Computed values

As₂S₅ (C2/c, No. 15), Sn_As center, substituted fraction x = 1/8 by r2SCAN+D3(BJ) → cell length a 14.47 Å, cell length b 8.507 Å, lattice constant c 6.376 Å, ⟨d_NN⟩ (dopant site, 3-fold coordination) 2.456 Å, volume change per atom 2.209 %